Within DFT (PBEsol), Hg$_{3}$Mn$_{4}$S$_{3}$Te$_{4}$ (R3m) (same cell size and shape as Hg$_{3}$Zn$_{4}$S$_{3}$Te$_{4}$) is found to have a near-Fermi-level density of states (DOS, window half-width ≈ 0.4 eV) of 0.418 states/eV per atom, a spin polarisation near the Fermi level of -42.07 % and a largest atomic spin magnetic moment of 4.311 μ_B. Pd$_{7}$PbAs$_{2}$ (I4/mmm) was studied in r2SCAN+SOC (remark: doubtful), where its near-Fermi-level density of states (DOS, window half-width ≈ 0.2 eV) equals 0.431 states/eV per atom. Within WC, LiLuTe2 (R-3m) is found to have a directionally averaged hole effective mass (harmonic mean) of 0.337 m0. C6N6O3 (P21) (+1.5% biaxial strain in the (001) plane) was studied in r2SCANh, where its calculated minimum direct band gap equals 3.765 eV. MnCr3Ga4 (P4/mmm) was studied in DFT (r2SCAN), where its net spin moment equals 1.37 μB/atom. Within r2SCAN+D4, CsNaTlBi (R3m) is found to have an effective mass of electrons of 0.34 m0. KLaI4 (P4/mmm) was studied in PET-MAD-S 1.6 (machine-learned potential), where its G$_{VRH}$ equals 8.47 GPa, its E$_{Hill}$ equals 22.16 GPa, its elastic stiffness constant C$_{11}$ equals 36.68 GPa, its elastic stiffness constant C$_{12}$ equals 25.01 GPa, its elastic stiffness constant C$_{13}$ equals 6.64 GPa and its elastic stiffness constant C$_{33}$ equals 29.75 GPa. Within DFT (PBEsol), YLuAl₂O₆ (P-3m1) is found to have a volume per atom of 11.5 A^3/atom.